formula & system & theory & remark & log10 of the net rate per site in s⁻¹ at 150 °C, ignoring competing reactions & log10 of the net rate per site in s⁻¹ at 250 °C, ignoring competing reactions & log10 of the net rate per site in s⁻¹ at 350 °C, ignoring competing reactions \\
\hline
non-crystalline HfO$_{2}$ with 6.7 surface OH groups per square nanometer & reaction O-H* + HfCp(OMe)3 → O-Hf(C5H5)(OMe)2* + MeOH (HfCp(OMe)3 = (cyclopentadienyl)trimethoxohafnium) at a full inhibitor layer of aniline (bound by aniline + OH* → C6H6N* + H2O; 4.2 per nm²), less one molecule per cell,, cell footprint 1.19 nm², gas pressure set to 10 Pa & transition-state theory on optB88-vdW//r²SCAN+rVV10 & not checked against measurements; from a constrained structure, not a true saddle; one patch of a glass that a learned potential made; the top may be a constrained point on the way into the layer; with estimated vibrations & 0.8 & -1.2 & -2.6 \\